* SrCuScSe2S in Cmcm, F on S's site, in the growth that favours it most: r2SCAN with HSE06 band edges (remark: further charges may be stable) formation energy at the VBM for charge state +1 0.70 eV, formation energy at the VBM for charge state -1 3.81 eV
* barium trimolybdate (BaMo<sub>3</sub>O<sub>10</sub>) in P2<sub>1</sub>/c, (10-1) surface, terminated by 2 O, with O, Mo, MoO, O, a half layer of O, Ba, O, Mo, 2 O, O, 2 O, O and Mo, pattern: 2 of 2 that end so beneath: r2SCAN meta-GGA specific surface energy 0.35 J m-2
* zinc bromide (ZnBr<sub>2</sub>) in I4<sub>1</sub>/acd, v<sub>Zn</sub>: r2SCAN+rVV10 with HSE06 band edges zero-phonon line (ZPL) for electron capture at q = -1 2.65 eV, Franck-Condon shift d<sub>FC</sub> for capture of an electron by a center of charge -1 1.44 eV, luminescence peak if a centre of charge -1 captures an electron radiatively 1.21 eV, photoluminescence linewidth at 300 K for recombination of a conduction-band electron with the defect in charge state -1 0.66 eV
* (104)-oriented Pt<sub>3</sub>RuSc<sub>4</sub> surface in P4/mmm, Pt3RuSc4-terminated, with Pt3RuSc4 beneath: r2SCAN meta-GGA electron work function 3.91 eV
* (100)-oriented NiPtSb<sub>4</sub> surface in P2/m, terminated by a half layer of Ni, with Sb beneath: r2SCAN meta-GGA specific surface energy 0.87 J m-2
* CuInS<sub>3</sub>Sr in P2<sub>1</sub>/m, vanadium dopant on a copper site: r2SCAN with HSE06 band edges number of singly occupied orbitals in the +2 charge state 2, number of singly occupied orbitals in the +1 charge state 3, number of singly occupied orbitals in the -2 charge state 2
* BaCaCuO<sub>3</sub> in Immm, substitutionally disordered alloy: r2SCAN meta-GGA atomic volume 14.8 Å³/atom
* CaSe<sub>2</sub>Sr in P4/nmm, v<sub>Se</sub>, 2c lattice site at (0.25, 0.25, 0.38) in reduced coordinates: r2SCAN+rVV10 with HSE06 band edges (remark: further charges may be stable) number of singly occupied orbitals in the +2 charge state 0.00, number of singly occupied orbitals in the +1 charge state 1, number of singly occupied orbitals in the 0 charge state 0.00
* GaAl3N4 in Pm, C on N's site, site 1a at 0.39 0 1.0: r2SCAN with HSE06 band edges number of singly occupied orbitals in the +2 charge state 3, number of singly occupied orbitals in the +1 charge state 2, number of singly occupied orbitals in the 0 charge state 1, number of singly occupied orbitals in the -1 charge state 0.00
* BiCa<sub>2</sub>GaO<sub>6</sub> in P2<sub>1</sub>/c, Bi<sub>Ga</sub>: r2SCAN with HSE06 band edges (remark: further charges may be stable) number of singly occupied orbitals in the +2 charge state 0.00, number of singly occupied orbitals in the +1 charge state 1, number of singly occupied orbitals in the 0 charge state 0.00
* (010)-oriented BaMnO<sub>7</sub>P<sub>2</sub> surface in P2<sub>1</sub>/c, P-terminated, with O beneath, from the bulk band edges: r2SCAN+U valence band maximum below the vacuum level 5.54 eV
* monoclinic hafnium oxide in P2<sub>1</sub>/c, In<sub>Hf</sub>–Mg<sub>Hf</sub>: HSE06 hybrid DFT (remark: the host may rearrange around In_Hf–Mg_Hf(+2); the host may rearrange around In_Hf(+1); the host may rearrange around Mg_Hf(+2)) binding energy E<sub>b</sub> (positive = bound) for Fermi level at the host's own trapped hole's level 0.64 eV